Q: What does DFT-PBEsol give for Si-site Mo at the Σ11 symmetric tilt grain boundary with (113) boundary plane and [1$\bar{1}$0] tilt axis in fluorite CoSi$_2$ (area per solute atom of 0.94 nm²) (remark: not checked against measurements)?
A: The segregation energy at the most stable site, relative to a substitutional site in bulk CoSi$_2$ (negative = favorable segregation) is -0.24 eV.